First-principles data

Task: estimate the DFT (PBEsol) result for ordered In0.875Al0.125N (space group P-42m) (remark: doubtful: it includes the strain energy of another functional's geometry).
Answer: ΔEf -0.16 eV atom⁻¹

Task: estimate the PET-OMAD-S (machine-learned potential) result for CdPbTe2 (space group R-3m).
Answer: ΔEf -0.32 eV atom⁻¹

Q: What does DFT-LDA give for CdO2Sn (space group P4mm)?
A: The ΔEf is -1.20 eV atom⁻¹.

Task: estimate the PBE+D3(BJ) result for ordered HfSSe0.5Te0.5 (space group P3m1).
Answer: ΔEf -1.19 eV atom⁻¹